Q: What does LDA (VWN) give for tetragonal Ti2GeSi (P4/mmm) (at 8 GPa)?
A: The density of states within about 0.2 eV of the Fermi energy is 0.559 states/eV per atom and the mean Fermi speed is 4.503 10⁵ m/s.

Task: estimate the PBEsol result for tetragonal Fe5Co4Ni (P4/mmm) (+0.5% biaxial strain in the (001) plane).
Answer: density of states within about 0.2 eV of the Fermi energy 0.938 states/eV per atom, DOS spin polarization near E_F -70.11 %, largest atomic spin magnetic moment 2.719 Bohr magnetons, strain energy per atom 0.288 meV/atom and half-trace of the in-plane stress tensor (compression negative) 1.078 GPa

Task: estimate the LDA result for tetragonal Ge2ZrNbO6 (P4/mmm).
Answer: density of states within about 0.2 eV of the Fermi energy 0.372 states/eV per atom

Q: What does LDA give for trigonal Pt2CuAl6 (P-3m1) (at 6 GPa)?
A: The density of states within about 0.2 eV of the Fermi energy is 0.332 states/eV per atom.

Q: What does r2SCAN give for orthorhombic Fe4CdB4Pb (Cmmm)?
A: The density of states within about 0.2 eV of the Fermi energy is 0.613 states/eV per atom, the DOS spin polarization near E_F is -42.98 % and the largest atomic spin magnetic moment is 1.828 Bohr magnetons.

Q: What does PBE give for ZrWN2 (P-3m1)?
A: The density of states within about 0.2 eV of the Fermi energy is 0.290 states/eV per atom.

Task: estimate the PBE result for fluorite-type PtSn2 (Fm-3m).
Answer: density of states within about 0.2 eV of the Fermi energy 0.367 states/eV per atom, Voigt–Reuss–Hill shear modulus 22.64 GPa, isotropic Young's modulus in the Voigt–Reuss–Hill (VRH) scheme 62.75 GPa, stiffness matrix element C11 133.3 GPa, stiffness matrix element C12 70.74 GPa and stiffness matrix element C44 18.19 GPa

Q: What does PBE give for Al2Cu (C2/m) (+1% biaxial strain in the (001) plane)?
A: The density of states within about 0.2 eV of the Fermi energy is 0.286 states/eV per atom.